{"compound": "CoMnAsO6", "space_group": "C2/c", "method": "r2SCAN+U", "antiferromagnetic-to-paramagnetic transition temperature [K]": 123, "mean-field transition temperature TMF [K]": 193, "Weiss temperature [K]": -246, "magnon bandwidth W [meV]": 33, "maximum magnon velocity v_max [km s⁻¹]": 11, "smallest spin wave velocity [km s⁻¹]": 5.8}
{"compound": "AgF₅Ru", "space_group": "C2/c", "method": "r2SCAN meta-GGA", "antiferromagnetic-to-paramagnetic transition temperature [K]": 20, "mean-field transition temperature TMF [K]": 93, "Weiss temperature [K]": -98}
{"compound": "MnO₂Ra", "space_group": "P3₁21", "method": "r2SCAN meta-GGA", "antiferromagnetic-to-paramagnetic transition temperature [K]": 307, "mean-field transition temperature TMF [K]": 470, "Weiss temperature [K]": -501, "magnon bandwidth W [meV]": 52, "maximum magnon velocity v_max [km s⁻¹]": 18}
{"compound": "Ca2FeSbO6", "space_group": "P21/c", "method": "r2SCAN+U", "antiferromagnetic-to-paramagnetic transition temperature [K]": 19, "mean-field transition temperature TMF [K]": 49, "Weiss temperature [K]": -133, "magnon bandwidth W [meV]": 9.6, "maximum magnon velocity v_max [km s⁻¹]": 5.7, "expt.": "Néel temperature 31 K"}